DFT results

* amorphous MoO3 with 4.1 OH per nm² (a model of molybdenum's native oxide), tetrakis(dimethylamido)hafnium adsorbed on a full inhibitor layer of acetylacetone (enol) (bound by Hacac + OH* → C5H7O2* + H2O; 4.1 per nm²), 1.46 nm² cell: r2SCAN+rVV10 (remark: one patch of a glass that a learned potential made; the inhibitor has turned some surface atoms into loose molecules, and may etch) height of the precursor's Hf above the undisturbed layer's top heavy atom 0.4 Å